DFT results

Task: estimate the an optimally tuned hybrid (PBE-based) result for cubic RbMgF3.
Answer: tuned short-range Fock exchange fraction α 45.1 % and WF spread Ω for the orbital used to tune the hybrid 0.85 Å²